SCAN+rVV10 run on Th2N2ClF (R3m) (remark: doubtful: it includes the strain energy of another functional's geometry) finished: formation energy referenced to the R-3m phases of ThNF and ThNCl = 19.07 meV/atom